DFT results

Compound	Theory	Remark	Thermodynamic energy threshold E_thr at 0 K [eV]
the gas-phase dissociative ionization e⁻ + P(OEt) → P⁺ + OEt + 2 e⁻	B2GP-PLYP-D3(BJ)//ωB97X-D3(BJ)	not checked against measurements; a structure keeps a stray imaginary mode	13.63
reaction PHBr(g) + e⁻ → PH(g) + Br⁻(g)	r2SCAN-D4//ωB97X-D3(BJ)	not checked against measurements	-0.50
FeF⁺ + CO + 2e⁻ channel in electron ionization of gas-phase FeF(CO)	PBE0-D3(BJ)//ωB97X-D3(BJ)	not checked against measurements	9.63
electron-impact ion-pair formation from gas-phase Mo(PF₃) giving Mo⁺ + PF₃⁻	PBE0-D3(BJ)//ωB97X-D3(BJ)	not checked against measurements; a ground state's spin is unsure	7.58
gas-phase dissociative electron attachment e⁻ + GaMe2(NH3) → GaMe(NH3) + CH3⁻	r2SCAN-D4//ωB97X-D3(BJ)	not checked against measurements	1.79
gas-phase dissociative ionization e⁻ + BMe2(PH3) → BMe(PH3) + CH3⁺ + 2 e⁻	PBE0-D3(BJ)//ωB97X-D3(BJ)	not checked against measurements; a ground state's spin is unsure	13.83
gas-phase dissociative electron attachment e⁻ + Mo(NtBu)2Br2 → Mo(NtBu)Br2⁻ + NtBu	ωB97M-V//ωB97X-D3(BJ)	not checked against measurements; the double hybrid and the other functionals disagree; a ground state's spin is unsure	2.49
process NbF₅(C₂H₄)(g) + e⁻ → NbF₄(C₂H₄)(g) + F⁺(g) + 2e⁻	B2GP-PLYP-D3(BJ)//ωB97X-D3(BJ)	not checked against measurements	22.58
gas-phase dissociative ionization e⁻ + Se(NMe2)(OH) → Se(OH)⁺ + NMe2 + 2 e⁻	CCSD(T)//ωB97X-D3(BJ)	not checked against measurements	11.46
gas-phase ion-pair formation e⁻ + Ti(CH2SiMe3)Cl3 → TiCl3⁻ + CH2SiMe3⁺ (rearranged) + e⁻	B2GP-PLYP-D3(BJ)//ωB97X-D3(BJ)	not checked against measurements	7.04
electron-impact cracking of TiH₂F₂ gas to TiHF₂⁺ + H + 2e⁻	ωB97M-V//ωB97X-D3(BJ)	not checked against measurements	11.38
the gas-phase ion-pair formation e⁻ + Ni(CO)2(PF3) → Ni(CO)(PF3)⁻ + CO⁺ + e⁻	ωB97M-V//ωB97X-D3(BJ)	not checked against measurements; the double hybrid and the other functionals disagree	14.99